an independent-particle absorption spectrum with spin-orbit coupling (PBE, with HSE06's shift) run on PbCO3 [No. 160], gap: HSE06, wavelength: 589, thickness: 500 finished: SOC-corrected Abbe value = 26.4